Computed values

compound & symmetry & case & functional & result \\
\hline
Zn3SSeTe & P3m1, trigonal & - & PBEsol & V/N 19 A^3/atom \\
NaLiIr2O4 & P2/m & +2.4% biaxial strain in the (010) plane & SevenNet-0 (machine-learned potential) & strain energy 3.897 meV/atom; mean in-plane normal stress in the tension-positive convention 2.127 GPa \\